rev-vdW-DF2//r2SCAN+rVV10 run on α-cristobalite SiO2(101) surface with 4.9 single silanol groups/nm², reaction O-Si(SiCl3)Cl2* + NH3 → O-SiCl2(NH2)* + SiHCl3 (co-reactant's ligand exchange; following O-H* + Si2Cl6 → O-Si(SiCl3)Cl2* + HCl; the grafted Si is bonded to one O of the surface; SiCl3 = trichlorosilyl), slab area 1.63 nm² per cell (remark: not checked against measurements) finished: adsorption energy before reaction (negative if bound) = -0.63 eV, reaction energy (from the separated reactants to the separated products) = -0.40 eV, reaction energy (from the separated reactants to the separated products, at the best site found) = -0.75 eV, reaction energy (from the separated reactants to the adsorbed products, before desorption) = -0.87 eV, desorption energy of the gaseous product = 0.47 eV
HSE06-D3(BJ)//r2SCAN+rVV10 run on otherwise H-passivated Ge(001)-2×1 surface, reaction SnCl2(g) → SnCl2* (addition to dangling bonds; the Sn atom bridges the two sites) at the two atoms of one dimer (bare Ge and bare Ge), periodic surface cell, 2.56 nm² (remark: not checked against measurements; one of the step's bonds has already formed) finished: adsorption energy before reaction (negative if bound) = -2.03 eV
rev-vdW-DF2//r2SCAN+rVV10 run on β-Si3N4(0001) with 6.0 NH2 and 6.0 NH per nm², reaction Ta-N-H* + AlCl3 → Ta-N-AlCl2* + HCl (next cycle's ligand exchange; following N-H* + TaCl5 → N-TaCl4* + HCl and then N-TaCl4* + NH3 → N-TaCl3(NH2)* + HCl and then N-TaCl3(NH2)* + NH3 → N-TaCl2(NH2)2* + HCl and then N-TaCl2(NH2)2* + NH3 → N-TaCl(NH2)3* + HCl and then N-TaCl(NH2)3* + NH3 → N-Ta(NH2)4* + HCl; the grafted Ta is bonded to one NH of the surface), 1.50 nm² cell (remark: not checked against measurements) finished: adsorption energy before reaction (negative if bound) = -2.57 eV, reaction energy (from the separated reactants to the separated products) = -0.61 eV, reaction energy (from the separated reactants to the separated products, at the best site found) = -1.15 eV, reaction energy (from the separated reactants to the adsorbed products, before desorption) = -2.38 eV, desorption energy of the gaseous product = 1.77 eV
HSE06-D3(BJ)//r2SCAN+rVV10 with a ωB97M-V cluster correction run on Si0.5Ge0.5(100)-(2×1), with one Cl on each dimer atom, etch step (*Ge)2(*GeCl)SiCl + Cl(g) → (*Ge)(*GeCl)SiCl2 + *Ge• (Cl• breaking the Si-Ge back bond, from the Si side), at a site where one Si atom starts bonded to Cl at 2.04, Ge at 2.38, Ge at 2.39, Ge at 2.46 Å, 1.22 nm² cell (remark: not checked against measurements; one random arrangement of the alloy; without the halogen atom's spin-orbit coupling) finished: adsorption energy before reaction (negative if bound) = -0.20 eV
HSE06-D3(BJ)//r2SCAN+rVV10 run on otherwise hydrogen-covered silicon (110) surface, reaction PH3(g) → PH2* + H* (dissociative adsorption) at two top atoms that face each other across a trough (bare Si and bare Si), periodic surface cell, 1.25 nm² (remark: not checked against measurements) finished: adsorption energy before reaction (negative if bound) = -1.17 eV, reaction energy (from the separated reactants to the product) = -2.63 eV